Calculated properties

Crystal & Symmetry & Case & Functional & Remark & Result \\
\hline
α-quartz SiO$_2$ & - & $\mathrm{H_{i}}$-$\mathrm{Ga_{Si}}$ pair, charge +1, spin 1/2, about C1 symmetry, nucleus: O with 2 Si at 1.59 to 1.64 Å, 2.53 Å from the atom with the most spin & PBEsol on HSE06 geometries & HSE06, which gave the structure, may spread the hole too far & Fermi contact hyperfine coupling a$_{iso}$ of ¹⁷O -6.53 MHz; axial component of the ¹⁷O hyperfine tensor, (A∥ − A$_{iso}$)/2 -15.5 MHz; ¹⁷O NQCC -4.25 MHz; spin density integrated over the atom's Voronoi cell 0.094 electrons \\
α-Al$_2$O$_3$ & - & point defect $\mathrm{Mg_{Al}}$, charge +1, spin 1, about C1 symmetry, nucleus: O with 3 Al at 1.84 to 1.92 Å and 1 Mg at 1.96 Å, 4.25 Å from the atom with the most spin & r²SCAN on HSE06 geometries & in a test radical the isotropic part was over 25% off the all-electron value & Fermi contact hyperfine coupling a$_{iso}$ of ¹⁷O -7.52 MHz; axial component of the ¹⁷O hyperfine tensor, (A∥ − A$_{iso}$)/2 -8.72 MHz \\
monoclinic HfO$_2$ & - & point defect $\mathrm{Ti_{i}}$, charge -1, spin 1/2, about C1 symmetry, nucleus: O with 4 Hf at 2.10 to 2.25 Å, 3.24 Å from the atom with the most spin & DD-PBE0 on HSE06 geometries & - & Fermi contact hyperfine coupling a$_{iso}$ of ¹⁷O -16.4 MHz; axial component of the ¹⁷O hyperfine tensor, (A∥ − A$_{iso}$)/2 -3.62 MHz; ¹⁷O NQCC -0.96 MHz; spin density integrated over the atom's Voronoi cell 0.052 electrons \\
InGaZnO$_4$ & P2/m, monoclinic & point defect $\mathrm{P_{O}}$, Ga and Zn ordered in rows, charge 0, spin 1/2, on the O site with 2 Ga and 2 Zn at a mean 2.03 Å, about Cs symmetry, nucleus: O with 1 Zn at 1.97 Å and 3 In at 2.15 to 2.17 Å, 3.03 Å from the atom with the most spin & r²SCAN on HSE06 geometries & this charge is never the stable one; in a test radical the isotropic part was over 25% off the all-electron value & Fermi contact hyperfine coupling a$_{iso}$ of ¹⁷O -30.7 MHz; axial component of the ¹⁷O hyperfine tensor, (A∥ − A$_{iso}$)/2 -7.67 MHz \\
hafnon (HfSiO$_4$) & - & $\mathrm{H_{i}}$-$\mathrm{N_{O}}$ pair, charge -1, spin 1/2, about C1 symmetry, nucleus: O with 1 Si at 1.60 Å and 2 Hf at 2.18 to 2.22 Å, 2.18 Å from the atom with the most spin & HSE06 & this charge is never the stable one & Fermi contact hyperfine coupling a$_{iso}$ of ¹⁷O 7.62 MHz; axial component of the ¹⁷O hyperfine tensor, (A∥ − A$_{iso}$)/2 -1.75 MHz; spin density integrated over the atom's Voronoi cell 0.044 electrons; integrated s spin density inside the atomic PAW sphere -0.001 electrons \\
anatase (TiO$_2$) & - & $\mathrm{V_{O}}$-$\mathrm{Al_{Ti}}$ pair, charge +2, spin 1/2, about C1 symmetry, nucleus: O with 3 Ti at 1.90 to 2.03 Å, 2.7 Å from the atom with the most spin & HSE06 & the defect's images may have set the spin's place & Fermi contact hyperfine coupling a$_{iso}$ of ¹⁷O -9.51 MHz; axial component of the ¹⁷O hyperfine tensor, (A∥ − A$_{iso}$)/2 -7.46 MHz; spin density integrated over the atom's Voronoi cell 0.043 electrons; integrated s spin density inside the atomic PAW sphere 0.001 electrons; p-projected spin magnetization within the atom's PAW sphere 0.038 electrons \\
ordered Hf$_{0.5}$Zr$_{0.5}$O$_2$ & Pc, monoclinic & point defect $\mathrm{C_{O}}$, polar orthorhombic phase, Hf and Zr in alternate (001) planes, charge -1, spin 1/2, on the O site with 2 Hf and 2 Zr at a mean 2.19 Å, about C1 symmetry, nucleus: O with 2 Zr at 2.13 to 2.25 Å and 2 Hf at 2.15 to 2.27 Å, 2.53 Å from the atom with the most spin & HSE06 & this charge is never the stable one & Fermi contact hyperfine coupling a$_{iso}$ of ¹⁷O -33.3 MHz; axial component of the ¹⁷O hyperfine tensor, (A∥ − A$_{iso}$)/2 -10.3 MHz; ¹⁷O NQCC -1.19 MHz; quadrupole asymmetry parameter 0.86; spin density integrated over the atom's Voronoi cell 0.066 electrons; integrated s spin density inside the atomic PAW sphere 0.004 electrons \\
monoclinic ZrO$_2$ & P2$_1$/c, monoclinic & point defect $\mathrm{Sb_{Zr}}$, charge 0, spin 1/2, about C1 symmetry, nucleus: O with 3 Zr at 2.15 to 2.27 Å and 1 Sb at 2.28 Å, 2.28 Å from the atom with the most spin & PBEsol on HSE06 geometries & this charge is never the stable one & Fermi contact hyperfine coupling a$_{iso}$ of ¹⁷O -36.5 MHz; axial component of the ¹⁷O hyperfine tensor, (A∥ − A$_{iso}$)/2 -8.12 MHz; ¹⁷O NQCC -2.50 MHz; spin density integrated over the atom's Voronoi cell 0.062 electrons \\
alpha-quartz GeO2 & P3121 & vacancy of Ge, charge -3, spin 1/2, about C1 symmetry, nucleus: O with 2 Ge at 1.74 to 1.75 Å, 2.95 Å from the atom with the most spin & DD-PBE0 on HSE06 geometries & this charge is never the stable one & Fermi contact hyperfine coupling a$_{iso}$ of ¹⁷O -7.03 MHz; axial component of the ¹⁷O hyperfine tensor, (A∥ − A$_{iso}$)/2 -1.83 MHz; ¹⁷O NQCC -7.53 MHz; spin density integrated over the atom's Voronoi cell 0.009 electrons \\